Simulation summary

PBEsol predicts that Bi1 O6 Pb1 Sr1 Ta1 (Amm2) (Amm2 ordered phase, 0% dissimilar pairs) has an energy relative to the Amm2 order with 100% unlike pairs of -4.321 meV/atom.